CoNiHg2 (P4/mmm); r2SCAN (remark: not the ground state); formation energy: 0.33 eV per atom
trigonal Li₄Se₃S (P3m1, no. 156); PBEsol; formation energy: -0.90 eV per atom
rhombohedral Cd₂Mg₂S₃Se (R3m, no. 160); SOGGA; formation energy: -0.92 eV per atom
cubic RhPtFeGe (F4̄3m, no. 216); RPA@PBEsol (remark: doubtful: it includes the strain energy of another functional's geometry); formation energy: -0.24 eV per atom
trigonal In₂Al₂PBi₃ (P3m1, no. 156); rev-vdW-DF2; formation energy: 0.02 eV per atom
tetragonal Zr₂N (I4₁/amd, no. 141); MS-PBEl; formation energy: -1.23 eV per atom
CsK5Bi2 (P3m1); r2SCAN+SOC (remark: doubtful: it includes the strain energy of another functional's geometry); formation energy: -0.50 eV per atom
cubic RhScSe (F4̄3m, no. 216); r2SCAN; formation energy: -1.17 eV per atom